First-principles data

At the MS2 level, VGeO4 [Cmmm] (remark: doubtful: it includes the strain energy of another functional's geometry) shows an enthalpy of formation of -2.20 eV per atom.